DFT results

## BaYCuTe3 [Cmcm], at 600 K
r2SCAN+rVV10 results
50% thermal conductivity accumulation frequency at 100 nm grain size: 39 cm⁻¹
90% thermal conductivity accumulation frequency at 100 nm grain size: 103 cm⁻¹

## tarbuttite (Zn2(PO4)(OH)), at 300 K
DFT (r2SCAN) results
50% thermal conductivity accumulation frequency at 100 nm grain size: 61 cm⁻¹
90% thermal conductivity accumulation frequency at 100 nm grain size: 186 cm⁻¹

## FeTa2S6 [Cm], at 300 K
r2SCAN+rVV10 results
50% thermal conductivity accumulation frequency at 100 nm grain size: 67 cm⁻¹
90% thermal conductivity accumulation frequency at 100 nm grain size: 138 cm⁻¹

## Sr3MgSi2O8 [C2/c], at 300 K
DFT (r2SCAN) results
50% thermal conductivity accumulation frequency at 100 nm grain size: 91 cm⁻¹
90% thermal conductivity accumulation frequency at 100 nm grain size: 330 cm⁻¹

## Ba2Bi2O2Te3 [C2/m], at 300 K
r2SCAN+rVV10 results
50% thermal conductivity accumulation frequency at 100 nm grain size: 47 cm⁻¹
90% thermal conductivity accumulation frequency at 100 nm grain size: 282 cm⁻¹

## Ba2SrTe3 [P-3m1], at 300 K
r2SCAN+rVV10 results
50% thermal conductivity accumulation frequency at 100 nm grain size: 58 cm⁻¹
90% thermal conductivity accumulation frequency at 100 nm grain size: 91 cm⁻¹

## CuPt-ordered InGaAs2 [R3m], at 300 K
r2SCAN+rVV10 results
50% thermal conductivity accumulation frequency at 100 nm grain size: 63 cm⁻¹
90% thermal conductivity accumulation frequency at 100 nm grain size: 140 cm⁻¹

## CoFeCrO4 [Imma], at 300 K
r2SCAN+U results
50% thermal conductivity accumulation frequency at 100 nm grain size: 116 cm⁻¹
90% thermal conductivity accumulation frequency at 100 nm grain size: 298 cm⁻¹

## MnFeSbO6 [P4_2nm], at 300 K
r2SCAN+U results
50% thermal conductivity accumulation frequency at 100 nm grain size: 126 cm⁻¹
90% thermal conductivity accumulation frequency at 100 nm grain size: 279 cm⁻¹

## IrAsSe [Pca21], at 300 K
DFT (r2SCAN) results
50% thermal conductivity accumulation frequency at 100 nm grain size: 91 cm⁻¹
90% thermal conductivity accumulation frequency at 100 nm grain size: 173 cm⁻¹

## ordered Ba0.5Sr0.5V2N4 [P-31m], at 600 K
DFT (r2SCAN) results
50% thermal conductivity accumulation frequency at 100 nm grain size: 77 cm⁻¹
90% thermal conductivity accumulation frequency at 100 nm grain size: 601 cm⁻¹

## BiMgIO6 [P312], at 600 K
DFT (r2SCAN) results
50% thermal conductivity accumulation frequency at 100 nm grain size: 73 cm⁻¹
90% thermal conductivity accumulation frequency at 100 nm grain size: 463 cm⁻¹

## Sr2YGaS5 [Cmc21], at 600 K
DFT (r2SCAN) results
50% thermal conductivity accumulation frequency at 100 nm grain size: 57 cm⁻¹
90% thermal conductivity accumulation frequency at 100 nm grain size: 139 cm⁻¹

## alpha-MgH2 [P42/mnm], at 300 K
DFT (r2SCAN) results
50% thermal conductivity accumulation frequency at 100 nm grain size: 187 cm⁻¹
90% thermal conductivity accumulation frequency at 100 nm grain size: 497 cm⁻¹

## Au2O3 [Fdd2], at 600 K
DFT (r2SCAN) results
50% thermal conductivity accumulation frequency at 100 nm grain size: 77 cm⁻¹
90% thermal conductivity accumulation frequency at 100 nm grain size: 147 cm⁻¹

## Sc2Se3 [R-3m], at 600 K
r2SCAN+rVV10 results
50% thermal conductivity accumulation frequency at 100 nm grain size: 68 cm⁻¹
90% thermal conductivity accumulation frequency at 100 nm grain size: 115 cm⁻¹

## Gd2TiO5 [P21/c], at 600 K
DFT (r2SCAN) results
50% thermal conductivity accumulation frequency at 100 nm grain size: 53 cm⁻¹
90% thermal conductivity accumulation frequency at 100 nm grain size: 321 cm⁻¹

## Ba3Zn2P4 [C2/m], at 300 K
r2SCAN+rVV10 results
50% thermal conductivity accumulation frequency at 100 nm grain size: 51 cm⁻¹
90% thermal conductivity accumulation frequency at 100 nm grain size: 128 cm⁻¹

## CuGa2AsSe2 [I-4m2], at 300 K
DFT (r2SCAN) results
50% thermal conductivity accumulation frequency at 100 nm grain size: 65 cm⁻¹
90% thermal conductivity accumulation frequency at 100 nm grain size: 113 cm⁻¹

## GdLu7O12 [I212121], at 600 K
DFT (r2SCAN) results
50% thermal conductivity accumulation frequency at 100 nm grain size: 58 cm⁻¹
90% thermal conductivity accumulation frequency at 100 nm grain size: 140 cm⁻¹

## NiV(PO4)2 [P2_1/m], at 300 K
r2SCAN+U results
50% thermal conductivity accumulation frequency at 100 nm grain size: 95 cm⁻¹
90% thermal conductivity accumulation frequency at 100 nm grain size: 207 cm⁻¹

## YBiO3 [Pnma], at 300 K
DFT (r2SCAN) results
50% thermal conductivity accumulation frequency at 100 nm grain size: 71 cm⁻¹
90% thermal conductivity accumulation frequency at 100 nm grain size: 204 cm⁻¹

## AgMnCr4S8 [F-43m], at 300 K
DFT (r2SCAN) results
50% thermal conductivity accumulation frequency at 100 nm grain size: 62 cm⁻¹
90% thermal conductivity accumulation frequency at 100 nm grain size: 188 cm⁻¹

## Sr2CuO2Br2 [I4/mmm], at 600 K
r2SCAN+rVV10 results
50% thermal conductivity accumulation frequency at 100 nm grain size: 76 cm⁻¹
90% thermal conductivity accumulation frequency at 100 nm grain size: 255 cm⁻¹